Calculated properties

Task: estimate the DFT-PBE result for PtTaRu2 (Fm-3m) (on the lattice of TiTaRu2).
Answer: bulk resistivity × MFP, directional mean 7.674 10⁻¹⁶ Ω m²

Q: What does PBE+D3(BJ) give for VWS3Se (P3m1)?
A: The bulk resistivity × MFP, directional mean is 45.68 10⁻¹⁶ Ω m², the basal-plane ρλ is 34.69 10⁻¹⁶ Ω m² and the out-of-plane (c-axis) ρλ product is 124.8 10⁻¹⁶ Ω m².

Q: What does PW91 give for B2 MgAu?
A: The bulk resistivity × MFP, directional mean is 8.823 10⁻¹⁶ Ω m² and the Poisson's ratio (Voigt–Reuss–Hill average) is 0.316.

Task: estimate the DFT-PBEsol result for NiBi (P63/mmc) (on the lattice of NiSb).
Answer: bulk resistivity × MFP, directional mean 8.486 10⁻¹⁶ Ω m², basal-plane ρλ 8.052 10⁻¹⁶ Ω m² and out-of-plane (c-axis) ρλ product 9.510 10⁻¹⁶ Ω m²

Q: What does DFT-PBE give for TaMoN (R3m)?
A: The bulk resistivity × MFP, directional mean is 9.515 10⁻¹⁶ Ω m², the basal-plane ρλ is 9.623 10⁻¹⁶ Ω m², the out-of-plane (c-axis) ρλ product is 9.306 10⁻¹⁶ Ω m², the Poisson's ratio (Voigt–Reuss–Hill average) is 0.381, the longitudinal wave velocity of the polycrystalline aggregate is 5.499 km/s and the transverse acoustic velocity vT in polycrystalline form is 2.413 km/s.

Q: What does DFT-PBE give for Ta2MoN3 (P-62m)?
A: The bulk resistivity × MFP, directional mean is 11.53 10⁻¹⁶ Ω m², the basal-plane ρλ is 15.59 10⁻¹⁶ Ω m² and the out-of-plane (c-axis) ρλ product is 7.574 10⁻¹⁶ Ω m².

Task: estimate the DFT-PBE result for CuTaCo2 (P4/mmm) (on the lattice of TiTaCo2).
Answer: bulk resistivity × MFP, directional mean 7.955 10⁻¹⁶ Ω m², basal-plane ρλ 8.308 10⁻¹⁶ Ω m² and out-of-plane (c-axis) ρλ product 7.332 10⁻¹⁶ Ω m²

Q: What does DFT-PBE give for CoNiGe (P3m1, trigonal) (in the PdNiGe lattice)?
A: The bulk resistivity × MFP, directional mean is 11.21 10⁻¹⁶ Ω m², the basal-plane ρλ is 9.996 10⁻¹⁶ Ω m² and the out-of-plane (c-axis) ρλ product is 14.82 10⁻¹⁶ Ω m².